Calculated properties

Formula, Space group, System, Functional, VBM depth below vacuum [eV]
CoP2(1 0 0), P21/c, "outermost layer P, subsurface Co, from the bulk band edges", HSE, 5.38
In2AlAs3, I-4m2, "(001) surface, ending in half a plane of In over As and Al, from the bulk band edges", r²SCAN+rVV10, 4.84
pyrochlore Y2Ru2O7(3 1 1), -, "outermost layer Y (out of Y3Ru), subsurface 1.5 O (out of 2 O), O, 2 O and YRu3O2, from the bulk band edges", r²SCAN, 3.48
Ca2Bi2O5(0 1 0), P-1, "outermost layer CaBi, subsurface BiO, from the bulk band edges", HSE, 5.42
Cd2ZnS3(1 0 0), Imm2, "outermost layer Cd2ZnS3, subsurface Cd2ZnS3, from the bulk band edges", HSE, 6.63
MgNiO2, P4/mmm, "(110) surface, ending in MgNiO2 over MgNiO2, from the bulk band edges", r²SCAN+U, 5.17
SrSnO2(0 0 1), Pmmn, "outermost layer Sn, subsurface 2 O, from the bulk band edges", HSE, 5.74
Ag2Cr2GeS6, C2/m, "(13-1) surface, ending in 3 S over Ag2Cr2Ge, from the bulk band edges", r²SCAN, 5.96
cotunnite-type PbBr2, Pnma, "(101) surface, ending in Br over Pb, from the bulk band edges", HSE, 7.43
Ba(OH)2·H2O, Pmc21, "(120) surface, ending in H over H and Ba, from the bulk band edges", r²SCAN+rVV10, 5.19
C12H12F4O8Zn(1 1 0), P-1, "outermost layer H, subsurface H3O3, from the bulk band edges", HSE, 6.82
SnSiO3(0 1 0), P2/c, "outermost layer Sn2O2 (out of Sn2O6), subsurface 4 O (out of Sn2O6) and 2 Si, from the bulk band edges", HSE, 6.20